Simulation summary

## MgZn4S4Se (R3m)
PET-MAD-S 1.6+D3(BJ) (machine-learned potential) results
bulk elastic modulus: 70 GPa

## HfSe2 (P-3m1), P substituting for Se, under -3% of biaxial strain in the (0001) plane, 1 in 18
PBE+D3(BJ) results
lattice parameter a: 3.604 Å
c-axis length: 6.102 Å
mean dopant-site bond length (CN = 3): 2.521 Å
relative change in volume per atom: -0.673 %

## pyrite-type rhodium diselenide, (001) slab, 12.2 Å film
PET-OMAD-S (machine-learned potential) results
specific surface energy: 0.5 J/m²

## GaIn<sub>3</sub>Se<sub>2</sub>Te<sub>2</sub> (P3m1, #156), Sb<sub>Te</sub> (site 1 of 2), 1 in 8
r²SCAN+rVV10 results
theoretical widest DOS gap near the Fermi level E<sub>F</sub>: 0.217 eV
theoretical occupied-unoccupied gap: 0.000 eV

## Li<sub>3</sub>Pb (Fm-3m, #225)
LAK results
density of states N(E) averaged over approximately E<sub>F</sub> ± 0.4 eV: 0.304 states/eV per atom

## C<sub>3</sub>Hf<sub>2</sub>Zr (Immm, #71), (001) slab, 5.0 Å film
GGA-PBE results
specific surface energy: 3.7 J/m²

## magnesium germanium nitride (R-3m, #166), C<sub>N</sub>, 1 in 14
HSE06 results
remark: doubtful
theoretical occupied-unoccupied gap: 0.961 eV

## ordered Mg<sub>0.5</sub>Cd<sub>0.5</sub>Cl<sub>2</sub> (P2/c, #13), 2D slab, 2 layers
PBE+D3(BJ) results
ionisation energy: 7.9 eV

## CaNbO<sub>6</sub>SrTi (Pmmm, #47)
GGA-PBE results
remark: doubtful: the cell and its end members may not have kept one structure
excess enthalpy over a mechanical mixture of P4/mmm Sr<sub>2</sub>NbTiO<sub>6</sub> and P4/mmm Ca<sub>2</sub>NbTiO<sub>6</sub>: 1.368 meV/atom

## CaLa2SnO6 (R-3), Sb substituting for Sn, 1 in 4
vdW-DF results
total spin moment per cell: 0.915 μB
largest on-site spin moment: 0.231 μB

## rutile GeO2 (P42/mnm), Cl substituting for O, 1 in 16
r²SCAN results
lattice parameter a: 4.550 Å
c-axis length: 2.940 Å
mean dopant-site bond length (CN = 3): 2.278 Å
relative change in volume per atom: 8.867 %

## Ge<sub>2</sub>Li<sub>4</sub>SSe<sub>5</sub> (P1, #1)
GGA-PBEsol results
remark: doubtful
harmonic average of the effective mass of holes over crystal directions: 0.608 m_e

## tetragonal zirconium oxide sulfide (P4/nmm, #129), neutral V<sub>O</sub>, 24-atom cell, from the pure elements
GGA-PBEsol results
remark: doubtful: it includes the strain energy of another functional's geometry
defect formation energy: 4.8 eV

## titanium monosilicide, film, in (010) orientation,, about 12 Å thick, with Ta for the outermost Ti
SCAN results
electron work function: 3.9 eV

## NbSeSBr2 (C2/m), sheet, 1 layer
revPBE results
electron affinity: 4.1 eV

## Cu<sub>3</sub>Ni<sub>5</sub> (I4/mmm, #139)
SevenNet-l3i5 (machine-learned potential) results
isotropic shear modulus μ (Hill approximation): 64.38 GPa
Hill Young's modulus E<sub>H</sub>: 171.6 GPa
stiffness matrix element C11: 290.2 GPa
stiffness matrix element C12: 76.16 GPa
stiffness matrix element C13: 148.4 GPa
stiffness matrix element C33: 214.9 GPa

## GeN<sub>8</sub>Si<sub>2</sub>Sn<sub>3</sub> (Pm, #6)
HSE06@PBE results
theoretical widest DOS gap near the Fermi level E<sub>F</sub>: 2.451 eV
theoretical occupied-unoccupied gap: 2.451 eV

## C<sub>3</sub>Ge<sub>4</sub>Si<sub>3</sub> (Cm, #8), Al<sub>Ge</sub> (site 3 of 4), 1 in 12
GGA-PBEsol results
ΔE<sub>sub</sub>: -1.0 eV

## Al<sub>5</sub>As<sub>6</sub>In (P-3m1, #164)
GGA-PBEsol results
density of states N(E) averaged over approximately E<sub>F</sub> ± 0.4 eV: 0.262 states/eV per atom

## MnCoP (Pnma)
WC results
theoretical band-gap energy: 0.0 eV

## zabuyelite (Li2CO3) (C2/c), (001) surface, 8.7 Å film
RPBE results
electron affinity: 1.0 eV

## ordered Al<sub>0.5</sub>In<sub>0.5</sub>N (P-4m2, #115)
GGA-PBEsol results
average volume per atom: 13 Å³/atom

## ordered Ga<sub>0.75</sub>Al<sub>0.25</sub>As (Cm, #8), (010) slab, 10.2 Å film
HSE06@PBE results
ionisation energy: 5.5 eV

## CdGeI4 (Pm)
LDA results
average volume per atom: 33 Å³/atom

## Ca2PbO4 (Pbam), neutral Pb vacancy, 28-atom cell
GGA-PBE results
total spin moment per cell: 4.001 μB
largest on-site spin moment: 0.580 μB

## AgLi, film, in (110) orientation,, about 11 Å thick, with Mn for the outermost Li
GGA-PBEsol results
net magnetic moment μ: 0.8 μ_B/atom

## AuHg<sub>2</sub>P<sub>2</sub>Pt<sub>9</sub> (Cm, #8), close pair
r²SCAN results
density of states N(E) averaged over approximately E<sub>F</sub> ± 0.4 eV: 0.319 states/eV per atom
pair binding energy (negative = bound): 0.428 eV

## Li2AuNiO4 (I-4m2), (100) surface, 10.8 Å film
r²SCAN results
electron work function: 5.1 eV

## elemental selenium (C2, #5)
GGA-PBEsol results
lattice parameter a: 6.956 Å
b lattice parameter: 4.019 Å
c-axis length: 5.127 Å
density ρ: 5.490 g/cc
average nearest-neighbor distance: 2.443 Å
average distance from Se to its 2 nearest neighbors: 2.443 Å
experiment: Se (phase not stated): density 4.82 g/cm³ (one of two values)

## HgPSe<sub>3</sub> (C2/c, #15), 2D slab, 2 layers
r²SCAN+D3(BJ) results
ionisation energy: 6.0 eV

## ordered Cd<sub>0.8</sub>Zn<sub>0.2</sub>Te (Imm2, #44)
GGA-PBE results
formation energy from the elements: -0.5 eV/atom

## columbium, Zr<sub>Nb</sub>, 1 in 32
LDA results
lattice parameter a: 3.256 Å
mean dopant-site bond length (CN = 8): 2.871 Å
relative change in volume per atom: 0.652 %